With evGW0@r2SCAN, we obtain for Li2CdI4 (#12) a calculated Eg^dir of 4.241 eV.
Calculations on GaAl2B2N5 (#8) with PET-MAD-S 1.6 (machine-learned potential) yield an elastic-constant Debye temperature TD of 1016 K.
With LDA, we obtain for Ca3MgO (#221) a volume per atom of 22.6 A^3/atom.
Calculations on TiRh3 (Pm-3m) with rSCAN yield a DOS near EF (about ±0.2 eV) of 0.865 states/eV per atom and a Fermi velocity averaged over the Fermi surface of 4.283 10⁵ m/s.
Calculations on Ca3Se2Te (#164) with PBEsol yield a C13 of 31.84 GPa, a C33 of 79.70 GPa, a C44 of 38.75 GPa, a ν_VRH of 0.231, a speed of sound (longitudinal, polycrystalline) of 4.652 km/s and a transverse sound velocity vt of the polycrystalline aggregate of 2.751 km/s.
With SCAN+rVV10, we obtain for rock-salt CsBr a volume per atom of 47.1 A^3/atom.
With PBEsol, we obtain for ordered Sc0.4Al0.6N (#44) a formation energy of -1.49 eV atom⁻¹.
Calculations on ordered Ga0.8Al0.2Sb (#160) with PBEsol yield a volume per atom of 28.7 A^3/atom.